Calculated properties

the aqueous cleavage of the Si-O bond of Si(OH)3-OB(OH)2 (a cluster model of borosilicate glass) by two HF, 3 further explicit waters, etchant at 1 mol/L, its parts already together, associative path by PBE0-D3(BJ)/SMD//B3LYP-D4 (remark: this method missed its lab check; the change with temperature is unreliable) → log10(k_Eyring/s⁻¹) per bond at 80 °C with 1 mol/L pre-associated etchant 2.8
freestanding anatase (I41/amd) TiO2 (101) slab with 6 cation layers, 2×1 cell, bare, doped with 1 Ce for Ti per 39 Å² cell, dopants in the middle layers by one-shot HSE06 on r²SCAN+rVV10 orbitals and geometries (remark: not checked against measurements; the k-mesh can miss a band edge) → ionisation energy on the higher-vacuum-level side 8.36 eV, IP (surface with the lower vacuum level) 8.32 eV
CCHNH2(ads) → CCHNH(ads) + H(ads) on CoSi2(110) with mixed Co/Si termination by rev-vdW-DF2 → breaking N-H bond distance at the TS 1.43 Å, magnitude of the imaginary frequency at the transition state in the rigid-slab approximation 982 cm⁻¹, net adsorbate charge at the transition state from Bader analysis -1.71 e, E_ZPE(TS) − E_ZPE(IS) -0.18 eV
ZrN [Fm-3m], in compression along [100], other stresses relaxed by DFT (r2SCAN) (remark: past the first instability in r2SCAN) → energy increase ΔE over the unstrained state at 23.5% compressive strain 2864.9 meV atom⁻¹, energy increase ΔE over the unstrained state at 24% compressive strain 3029.5 meV atom⁻¹, energy increase ΔE over the unstrained state at 24.7% compressive strain 3262.7 meV atom⁻¹, energy increase ΔE over the unstrained state at 25% compressive strain 3363.4 meV atom⁻¹
α-Al2O3, Cu_i-N_O pair, charge -1, spin 1/2, about C1 symmetry, nucleus: Cu with 1 N at 1.93 Å, 3 O at 2.01 to 2.29 Å and 2 Al at 2.12 to 2.25 Å, part of the defect, 2.12 Å from the atom with the most spin by hybrid DFT (HSE06) (remark: transition-metal guests' couplings missed their lab check; this charge is never the stable one) → copper-63 isotropic hyperfine parameter 2569 MHz, dipolar ⁶³Cu hyperfine coupling A_dip (A∥ = A_iso + 2A_dip) 72.5 MHz
Ru2Al3 [I4/mmm, #139], free-standing wire, 0.47 nm across and running along [100],, 4 atoms per repeat, as Al2Ru2, 300 K, current along the wire by PBEsol on rescaled r²SCAN geometries (remark: not checked against measurements; functionals differ widely on its moments) → ballistic conductance Gb 3.49 G₀, conductance per unit cross-section in the ballistic limit 1.54 ×10¹⁵ S/m², (G_bal/A)/(G_bal/A)_bulk 3.13, electrical conductivity normalized to the bulk value for the same constant relaxation time 2.95, majority-spin ballistic conductance fraction G_maj/(G_maj + G_min) 43 %
m-ZrO2, Ti_Zr-Mg_Zr pair, charge -1, spin 1/2, about C1 symmetry, nucleus: Zr with 7 O at 2.06 to 2.26 Å, 2.26 Å from the atom with the most spin by r²SCAN on HSE06 geometries (remark: this charge is never the stable one; the isotropic part lacks core polarization; in a test radical the isotropic part was over 25% off the all-electron value) → ⁹¹Zr anisotropic hyperfine coupling constant b (A∥ = a + 2b) 0.33 MHz
pristine RuAl(110), ordered monolayer of the carboxylic acid C13H23F3O2 (R-COOH → RCOO* + ½ H2, R = 12,12,12-trifluorododecyl), 3.19 molecules per nm², 2 per cell by r²SCAN+rVV10 on rev-vdW-DF2 geometries (remark: not checked against measurements; r2SCAN+rVV10's magnetism here may be an artefact) → reaction energy per molecule relative to the uncoated surface and gas-phase molecules (negative = favorable) -2.32 eV, work function Φ of the uncoated substrate 4.81 eV
gaseous GeOI, name: iodooxogermanium by binary-encounter-Bethe (BEB) theory on G0W0 levels//ωB97X-D3(BJ) (remark: not checked against measurements) → Maxwellian electron-impact ionization rate coefficient at Te = 2 eV 3.6e-16 m³/s, Maxwellian electron-impact ionization rate coefficient at Te = 3 eV 2.9e-15 m³/s, Maxwellian electron-impact ionization rate coefficient at Te = 5 eV 1.7e-14 m³/s, Maxwellian electron-impact ionization rate coefficient at Te = 10 eV 8.2e-14 m³/s
amorphous oxide of In and Zn in the atomic ratio 1:2, Zn atom (bonded to 4 O at 1.96 to 2.07 Å), defect-free, quenched sample 7 by DFT (r2SCAN) (remark: such values missed their lab check; a learned potential made the glass) → ⁶⁷Zn NQCC (C_Q) 42.9 MHz, quadrupolar asymmetry parameter ηQ 0.41
interstitial H near the interface of GeO2 on Ge(111), 5.8 Å into the amorphous GeO2 from interface 1, bonded to 1 O at charge +1, bonded to 1 O at charge -1 by TASK (remark: one site in one model; includes a wider rearrangement of the stack; the H stays a proton, with its electrons on the stack's own atoms; its depth differs with its charge; the same calculation in HSE06 missed its lab check) → defect level (+1/-1) above EV of germanium 0.43 eV
Sr in place of Hf paired with a vacancy of O at the 180° domain wall on (100) in polar orthorhombic (Pca21) Hf0.5Zr0.5O2, with the tetragonal pattern reversed and the polar layers in register, cations ordered in planes that alternate along c, charge 0, defect at (0, 0, 0) and (0.25, -0.25, 0.25) of the non-polar parent's cell, 3-fold O site, one defect per 51 Å² of wall by HSE06 on r²SCAN+rVV10 geometries (remark: not checked against measurements; the wall slides freely from some places) → defect-to-DW binding energy (positive means attraction) 1.388 eV
α-quartz SiO2, Vac_O-Mg_Si pair, net spin 0 μB at charge 0 and 1 μB at charge -1, in a metastable form at charge -1 by hybrid DFT (HSE06) (remark: one vibration describes it poorly; such values missed their lab check) → Huang–Rhys factor on the q = 0 potential energy surface, starting from the q = -1 structure 85, ħΩ (charge 0, 0/-1 configuration coordinate) 32 meV, ħΩ (charge -1, 0/-1 configuration coordinate) 18 meV, emission linewidth at 0 K for hole capture by the -1 charge state 0.53 eV
MoN [Pnma], P trapped at a vacancy of N, P next to 6 Mo and 6 N, including the vacancy's formation, P taken from P2 gas, removed N referred to the pure element by r²SCAN+rVV10 on rescaled r²SCAN geometries (remark: not checked against measurements; the defect's cell may have distorted, which slightly raises its energy) → solution energy without ZPE correction 1.35 eV, solution energy including r2SCAN zero-point energy 1.41 eV
MgAl2O4 in the amorphous state, one H2 molecule, at one cell's lowest site, centred 2.37 Å from the nearest atom of the undisturbed glass, closest contact H to O 2.31 Å by rev-vdW-DF2 on r²SCAN+rVV10 geometries (remark: not checked against measurements; a learned potential made the glass) → solution energy (relative to the free gas, negative if bound) 0.35 eV
the reaction SiH3SiH2SiH2* → SiH3SiH2* + SiH2* on Si-terminated Mo5Si3(110) by harmonic transition-state theory on optB88-vdW//rev-vdW-DF2 (remark: the same calculation in rev-vdW-DF2 missed its lab check on barriers) → lg(k_rev/s⁻¹) at 300 °C, site-normalised, unit coverages 4.2